Computed values

As measured, bulk CuI (γ, F-43m) has a band gap of 3.1 eV (direct). HSE gives the (110) surface plane of marshite (CuI) (8.4-Å-thick slab) a calculated VBM–CBM gap of 3.05 eV.

r²SCAN gives the (101) surface plane of Ti5Mn4Fe [P4/mmm] (11.5-Å-thick slab) (remark: doubtful) a total magnetic moment per atom of 0.58 μ_B/atom.

r²SCAN predicts that CrPd4 [I4/m] (remark: not the ground state) has a total magnetic moment per atom of 0.70 μ_B/atom.

PBEsol+DMFT predicts that the (0001) surface plane of rhombohedral Ni3Se2 [R32] (4.7-Å-thick slab) has a maximum PM-phase persistent d-shell moment of 0.317 μB, a largest instantaneous d-shell magnetic moment of 1.054 μB and a mass enhancement factor of 1.993.